DFT results

Calculations on Re_6/TiO₂(110) (rutile, clean surface) (most stable structure located, not reacted with the substrate) with PBEsol (remark: the same calculation in r2SCAN+rVV10 missed its lab check; rests on an intact structure that is metastable against reacting with the surface; a cluster reacted with the surface in this method; depends on the slab's thickness) yield a binding energy per atom against isolated adatoms (positive if bound) of 2.59 eV, an energy to detach one atom as an isolated adatom of 3.29 eV and an energy to split into adsorbed clusters of 4 and 2 atoms of 3.65 eV.

Calculations on SiO₂(101)-supported In_6 (α-cristobalite phase, 2.4 –OSiMe3 and 2.4 –OH per nm² of surface) (most stable structure located, not reacted with the substrate) with r2SCAN+rVV10 (remark: this method missed its lab check; an atom lies within the surface; may include a change of the surface itself; includes the cost of raising sunken adatoms to the surface) yield a binding energy per atom against isolated adatoms (positive if bound) of 1.04 eV.

With r2SCAN+rVV10, we obtain for Pd6 cluster adsorbed on clean NiAl(110) (most stable structure located, not reacted with the substrate) (remark: this method missed its lab check; a larger cell may hold a lower, longer shape) a binding energy per atom against isolated adatoms (positive if bound) of 0.20 eV, an energy to detach one atom as an isolated adatom of 0.29 eV, a binding energy per atom against free atoms (positive if bound) of 4.42 eV, an energy to split into adsorbed clusters of 4 and 2 atoms of 0.52 eV and an energy to split into adsorbed clusters of 3 and 3 atoms of 0.66 eV.